DFT results

crystal	space group	case	method	remark	result	experiment
Li6Sb2As	P-62m	-	r²SCAN	-	cell volume per atom 18.3 Å³ per atom	-
BaZnS2	Pnma	-	r2SCAN's bands fitted to HSE06's (with spin-orbit coupling)	-	HSE06 band gap of the underlying bands, including spin–orbit coupling 2.78 eV	-
GaSbO4	P21/c	(10-1) surface	r²SCAN	-	surface formation energy 1.30 J/m^2	-
Tl₂WO₄ (thallium(I) tungstate)	No. 5	-	r2SCAN+rVV10	-	density ρ 8.26 g/cm^3; ΔE vs. competing phases -8 meV per atom; atomization energy per atom 5.24 eV per atom	Tl2WO4 (hexagonal): density = 7.854 g/cm³
SrPdIn4	Cmcm	-	r²SCAN	-	density ρ 7.33 g/cm^3; ΔE vs. competing phases 2 meV per atom; atomization energy per atom 3.14 eV per atom; electronic DOS g(EF) 0.35 per eV per atom	-
PbHo3Te2	Immm	-	r2SCAN+rVV10	-	bulk modulus K 66 GPa	-
Al₁₀MgO₁₆	No. 160	(10-11) surface plane	r²SCAN	may be polar	surface formation energy 1.75 J/m^2	-
Ga₃Pt₃Mg	No. 230	gap: HSE06, wavelength: 248, period: 100, width: 30, height: 150	r2SCAN, with independent particles	-	refractive index n of the film at 248 nm 1.89; film extinction coefficient at 248 nm 1.97	-
Mg₅Se₄S	No. 36	temperature: 900, bands: hse06, carriers: electrons, doping: 19	AMSET without the carriers' screening of phonons (r2SCAN's bands fitted to HSE06's, with spin-orbit coupling)	-	thermoelectric power from AMSET for 10¹⁹ electrons/cm³ at 900 K -251 μV K⁻¹; peak n-type thermoelectric power factor S²σ at 900 K from AMSET 3.6 μW/(cm K²); maximum n-type power factor along the best axis at 900 K (AMSET) 3.7 μW/(cm K²); AMSET peak σS² along the most favourable axis divided by σS² along the least favourable axis at equal n-type doping and 900 K 1.0; maximum n-type thermoelectric figure of merit at 900 K for an assumed κL 0.26	-
InSb₄Te₇	No. 164	-	r2SCAN+rVV10	-	magnetization M 0.00 μB per atom	-
Y2CTe	R-3m	temperature: 300	r²SCAN	without scattering by electrons; metallic, and in good metals electrons carry most of the heat; the lattice part leaves out scattering by electrons, so may be too high	κL along the highest-κ direction at 300 K (r2SCAN, BTE) 7.36 W/m·K; isotopically pure average lattice thermal conductivity at 300 K (r2SCAN, BTE) 6.15 W/m·K; lattice thermal conductivity κa at 300 K from r2SCAN BTE calculations 5.39 W/m·K; lattice contribution to the thermal conductivity along b at 300 K (Boltzmann transport, r2SCAN meta-GGA) 5.39 W/m·K; κph ∥ c (300 K, BTE, r2SCAN) 7.36 W/m·K	-
ZnPd₅Mn₂	No. 55	-	r²SCAN	-	largest atomic magnetic moment 4.15 μ_B; Js 0.89 T; unsigned degree of spin polarisation at EF 8 %; energy advantage of parallel spin alignment over the best alternative arrangement 44 meV per magnetic atom	-